First-principles data

With TPSS, we obtain for the (11-20) rhombohedral ordered AlP<sub>0.2</sub>As<sub>0.2</sub>Sb<sub>0.6</sub> surface in R3m (8.4 Å slab) an ionization energy of 5.12 eV.
Calculations on the (100) tetragonal AgZnAsO<sub>4</sub> surface in I-4 (5.0 Å slab) with TASK yield an ionization energy of 6.45 eV.
Calculations on the (010) monoclinic Ba<sub>2</sub>SiO<sub>2</sub>S<sub>2</sub> surface in P2<sub>1</sub>/m (15.1 Å slab) with DFT (PBEsol) yield an ionization energy of 5.52 eV.
Calculations on the (10-10) trigonal Ca<sub>2</sub>CdO<sub>3</sub> surface in P-3m1 (11.7 Å slab) with rSCAN yield an ionization energy of 3.58 eV.
With BEEF-vdW, we obtain for the (100) tetragonal Fr<sub>2</sub>MoOCl<sub>5</sub> surface in I4mm (7.3 Å slab) an ionization energy of 5.76 eV.
With DFT (PBEsol), we obtain for the (110) monoclinic RbHgF<sub>2</sub>Br surface in P2<sub>1</sub>/m (3.9 Å slab) an ionization energy of 7.01 eV.
Calculations on the (100) orthorhombic Zn<sub>3</sub>S<sub>2</sub>Te surface in Imm2 (9.9 Å slab) with r2SCAN meta-GGA yield an ionization energy of 5.95 eV.
With optB86b-vdW, we obtain for the (001) surface of YAgS2 in P-421m (16.3 Å film) an ionization energy of 5.36 eV.